At the r²SCAN level, the complex formed by an oxygen self-interstitial and titanium at the zirconium position in monoclinic ZrO2 (defect charge of 0) shows a q_Bader(O) for one atom 2.7 Å from the defect center of -1.21 e, a q_Bader(O) for one atom 2.9 Å from the defect center of -1.27 e, a q_Bader(Zr) for one atom 3.0 Å from the defect center of 2.65 e, a q_Bader(O) for one atom 3.1 Å from the defect center of -1.30 e, a q_Bader(Zr) for one atom 3.2 Å from the defect center of 2.67 e and a q_Bader(O) for one atom 3.2 Å from the defect center of -1.29 e.
At the CCSD(T) with measured sublimation enthalpies level, the reaction 2 WOF4(g) + 3/2 SiH4(g) → W(s) + WO2F2(g) + 3/2 SiF4(g) + 3 H2(g) shows a ΔH_rxn(298 K) of -5.69 eV.
At the rev-vdW-DF2 level, the band of the C-H stretch of CH bonded to two C and two Mo (mixed with the antisymmetric C-H stretch of CH3 bonded to C; one mode per cell) at the reacting site after the step Pt(MeCp)Me3 → Pt(MeCp)Me2* + Me* on clean (110) surface of molybdenum (lateral cell size 1.1 nm²) (remark: such values missed their lab check in r2SCAN+rVV10; other bonds also changed, which the equation doesn't show; the product may have lower forms) shows a harmonic frequency of 2996 cm⁻¹.
According to rev-vdW-DF2, CH3 adsorbed on Si-terminated IrSi(011) (axes b < a < c) precovered with 8.9 CH3 per nm² (1.57 nm² cell) (remark: this method missed its lab check on clean surfaces; the layer has a lower arrangement that the search missed) has a chemisorption or physisorption energy (negative if bound) of -1.47 eV and a ΔΔE_ads vs. clean surface (positive = weaker binding) of 1.23 eV.
According to r²SCAN-D4/SMD//B3LYP-D4, the aqueous Si-Si bond oxidation reaction Si(SiH3)(OH)2-SiH3 + H2SO5 (cluster model of silicon) (1 mol dm⁻³ preassociated etchant, 3 further water molecules treated explicitly, oxidation in one elementary step) (remark: this method missed its lab check) has a free-energy barrier relative to infinitely separated reactants, 2 Si-O bonds form, Si-Si breaks, O-O breaks, 2 H transfers, 25 °C of 66.1 kJ/mol.
According to PBEsol on HSE06 geometries, the complex formed by titanium at the gallium position and carbon at the oxygen position in beta-Ga2O3 in C2/m (charge 0, spin 1/2, on the Ga site with 6 O at a mean 2.00 Å and the O site with 3 Ga at a mean 1.87 Å, about Cs symmetry, nucleus: O with 3 Ga at 1.84 to 1.95 Å, 2.68 Å from the atom with the most spin) (remark: this charge is never the stable one) has a ¹⁷O hyperfine coupling (Axx + Ayy + Azz)/3 of -23.9 MHz, a ¹⁷O anisotropic hfi parameter (A∥ − a)/2 of -9.15 MHz, an oxygen-17 quadrupole coupling constant (QCC) of 5.66 MHz and a Voronoi atomic spin population ρ of 0.060 electrons.
At the r²SCAN+rVV10 on r²SCAN geometries level, an extra Sn atom in amorphous La2O3 (charge +2, mean over cells) (remark: not checked against measurements; a learned potential made the glass; a saddle is unconfirmed; a lower path may be missing; the glass settles at the lowest site, which raises the barrier) shows a ΔE‡ for 10 Å migration from the lowest-energy site of 5.03 eV.
At the r²SCAN level, the complex formed by interstitial hydrogen and vanadium at the silicon position in 4H-SiC in P6_3mc (4H polytype, charge -1, nearly C3v symmetry, local vibrational mode: the highest of 3, mainly a stretch of V-H) shows a mode kinetic energy fraction on the defect H of 0.98 and a polar angle θ of the displacement relative to c (defect H) of 2 degrees.
According to optB88-vdW//rev-vdW-DF2, the reaction Hf(CH3O)(MeCp)2(NH2)* → Hf(CH3O)(MeCp)2(NH)* + H* on Hf/N-terminated HfN(100) (remark: this method puts whole depositions too far uphill) has a reaction energy E_rxn, non-interacting separate adsorbates of -0.08 eV.
At the r²SCAN level, an In atom (bonded to 6 O at 2.09 to 2.40 Å) in amorphous In-Ga-Zn oxide (In:Ga:Zn = 5:1:6) (defect-free, quenched sample 6) (remark: such values missed their lab check, which had only other elements; a learned potential made the glass) shows a QCC C_Q for In-115 of -158 MHz and an EFG tensor asymmetry of 0.89.
According to CCSD(T)//ωB97X-D3(BJ), the gas-phase ion-pair formation e⁻ + HNMe2 → NMe2⁺ (rearranged) + H⁻ + e⁻ (parent molecule: dimethylamine) (remark: not checked against measurements) has an Eth (thermochemical, 0 K) of 8.97 eV.
According to CCSD(T)//ωB97X-D3(BJ), MoO2Cl2 + GeH4 → MoH(O)2Cl + GeH3Cl (gas-phase ligand exchange) (remark: not checked against measurements; its basis overbinds saddles with such heavy atoms, so the barrier is probably too low) has a ΔH‡(298 K) relative to separated reactants on the singlet surface of 119.2 kJ/mol.